Q: What does r²SCAN+rVV10 with HSE06 band edges give for monolayer HfS2 on Ti2CCl2 (remark: this method failed a lab check: a barrier's change between two contacts, against spectra)?
A: The electron barrier is 0.253 eV and the hole barrier is 1.80 eV.

Q: What does r²SCAN+rVV10 give for a film of BeO(10-10) [P63mc] on KDyS2(10-14) [R-3m]?
A: The work of separation is 1.16 J/m², the shortest distance across is 2.28 Å and the interface dipole is 0.822 eV.

Task: estimate the r²SCAN+rVV10 result for a film of CuScO2(11-20) [P63/mmc] on CaS(100) [Fm-3m].
Answer: work of separation 1.12 J/m², shortest distance across 2.50 Å and interface dipole -0.454 eV

Task: estimate the r²SCAN+rVV10 result for a film of HfS3(001) [P21/m] on Y2O3(110) [Ia-3].
Answer: work of separation 0.473 J/m², shortest distance across 3.00 Å and interface dipole 0.0522 eV

Task: estimate the r²SCAN+rVV10 result for a film of Cu2ZnGeS4(001) [I-42m] on Ba4Sb2O(001) [I4/mmm].
Answer: work of separation 1.16 J/m², shortest distance across 2.48 Å and interface dipole 0.402 eV

Task: estimate the r²SCAN+rVV10 result for a film of Ru(10-10) [P63/mmc] on MgTe2O5(010) [Pbcn] (remark: this method failed a lab check: work of separation).
Answer: work of separation 1.52 J/m²

Q: What does r²SCAN+rVV10 give for a film of Al(110) [Fm-3m] on RuSb2(110) [Pnnm]?
A: The shortest distance across is 2.45 Å and the interface dipole is -0.469 eV.

Task: estimate the r²SCAN+rVV10 result for a film of HfMo2(111) [Fd-3m] on Ti(0001) [P63/mmc].
Answer: work of separation 5.93 J/m², shortest distance across 2.77 Å and contact potential 0.297 eV